First-principles data

[DFT-PBEsol] rocksalt tin antimonide in Fm-3m, no. 225, r2SCAN structure (remark: without dispersion, so weakly bound layers or chains may lie too far apart): ⟨vF⟩ = 14.2 ×10⁵ m/s
[DFT-r2SCAN] Li2AgAl in F-43m, r2SCAN structure: ⟨vF⟩ = 11.0 ×10⁵ m/s